Simulation summary

Task: estimate the r2SCAN meta-GGA result for the (001) surface of CoAl5 in P2/m (19.4 Å film).
Answer: WF 4.12 eV

Q: What does LAK give for a Sn substitutional on Sb (SnSb) (site 2 of 3) in a sheet of BiSb3S3Te3 (1/6 substitution) (remark: doubtful)?
A: The WF is 4.93 eV.

Task: estimate the rSCAN result for cubic titanium (0 0 1) in Fm-3m (12.3 Å thin film).
Answer: WF 4.17 eV
When Ti (P63/mmc) is measured, the work function is 4.33 eV (approximate).

Task: estimate the GGA-PBEsol result for alpha-tantalum (0 0 1) (10.0 Å thin film).
Answer: WF 3.89 eV
Experiment gives it a work function of 4.15 eV (single crystal, (001) face).